Simulation summary

Sc2Ni2Zn, (010)-oriented film, roughly 8 angstroms thick, using the ordered phase's crystallographic axes by optPBE-vdW => WF 4.15 eV
IrGe4 (001) (#68), 5.7-Å-thick slab by HSEsol => WF 4.28 eV
WMoC2 (100) (#44), 5.8-Å-thick slab by DFT (PBEsol) => WF 4.53 eV
TiTaCu (100) (#129), 6.4-Å-thick slab by r2SCAN+D3(BJ) => WF 3.60 eV